At the r2SCAN+rVV10 level, the band of the Zr-O stretch of OH bonded to Zr (mixed with the bend of OH bonded to Zr; 2 modes per cell) at the reacting site before the step Zr-O-H* + HfCl4 → Zr-O-HfCl3* + HCl (earlier: ZrCl4 binds at O-H and loses Cl as HCl, then H2O replaces the grafted group's Cl with OH, releasing HCl (three times)) on α-cristobalite SiO$_2$(101) with a single-silanol density of 4.9 nm⁻² (1.6 nm² cell) (remark: not checked against measurements; less sure, as it couples to atoms that were held) shows an infrared intensity (per cell, field normal to the surface) of 11 km/mol.
At the r2SCAN level, an O atom (bonded to 2 In and 1 Zn; to 2 In and 1 Ga without the defect; 2.59 Å from the defect) at an O vacancy with one H 4.0 Å away (charge -1; as H on metal; the missing O was bonded to 2 In and 1 Ga; the metals nearest to the vacant site are Zn at 1.7 Å, In at 2.0 Å, In at 2.5 Å, Zn at 3.0 Å and Ga at 3.5 Å) in amorphous InGaZnO$_4$ quenched at 270 K/ps (remark: such values missed their lab check; a learned potential made the glass; it may ionize in a larger cell; metals trap two of the electrons, and in HSE06 such forms are almost never as stable as charge +1; the sign means little, as η is near 1) shows a quadrupole coupling C_Q of ¹⁷O of -2.26 MHz and a field-gradient asymmetry η of 0.93.
At the DD-r2SCAN level, the La-C pair (La$_\text{Hf}$–C$_\text{O}$) in ferroelectric orthorhombic hafnium dioxide (in its lowest form at each charge) (remark: the supercell may bias an open shell's anisotropy; not checked against measurements) shows a lowest principal value of the elastic dipole (positive if it expands the crystal) (charge 0) of 16.9 eV, a middle principal value of the elastic dipole (positive if it expands the crystal) (charge 0) of 22.0 eV and a highest principal value of the elastic dipole (positive if it expands the crystal) (charge 0) of 35.5 eV.
At the harmonic transition-state theory on rev-vdW-DF2 level, the reaction HI* → H* + I* on Ru(0001) precovered with 1.3 dmpd per nm² (1.59 nm² cell, dmpd: 2,4-dimethylpentadienyl) (remark: this method missed its lab check on clean surfaces' barriers; any barrier to entering the layer is left out; the saddle is mainly another motion than the bond's breaking) shows a log10 of the reaction probability per collision from the gas (300 °C, if the layer doesn't block it) of 0.0.
According to TASK, an O vacancy with 2 Al substituting for 2 neighboring Hf near the a-HfO$_2$/a-SiO$_2$ interface (1.2 Å into the amorphous HfO2 from interface 1) (remark: one site in one model; a metastable level in HSE06; the glass itself may hold the carrier; a nearby site is lower; a lower state of another sort isn't counted; involves a charge at which the stack's own anions bond to each other; the same calculation in HSE06 missed its lab check) has a transition level above valence band of amorphous HfO2 (+2/+1) of 0.57 eV.
At the r2SCAN level, Ir migration by the vacancy mechanism in Zr (P63/mmc) (on Zr's site, paired with a vacancy of Zr) shows a magnetic moment of Ir (in the lowest state) of 0 μB, a relaxation volume (in the lowest state) of -25.1 Å³ and a shortest Ir-Zr distance (in the lowest state) of 2.76 Å.
According to r2SCAN, an O atom (bonded to 2 Ga and 1 Zn at 1.83 to 2.09 Å) in amorphous Ga-Zn oxide (Ga:Zn = 2:1) (defect-free, quenched sample 8) (remark: such values missed their lab check; a learned potential made the glass) has a quadrupole coupling C_Q of ¹⁷O of -4.60 MHz and a field-gradient asymmetry η of 0.37.
According to DD-PBE0 on HSE06 geometries, the N-N pair (N$_\text{O}$–N$_\text{O}$) in orthorhombic disilicon dinitride oxide (Si$_2$N$_2$O) (Cmc2$_1$) (charge +1, spin 1/2, about Cs symmetry, nucleus: O with 2 Si at 1.62 Å, 4.01 Å from the atom with the most spin) has an isotropic ¹⁷O hyperfine coupling a of -0.63 MHz, an axial ¹⁷O hyperfine coupling b (A∥ = a + 2b) of -0.63 MHz, a quadrupole coupling eQVzz/h of ¹⁷O of -5.26 MHz and a net spin on the atom (in its Voronoi cell) of 0.004 electrons.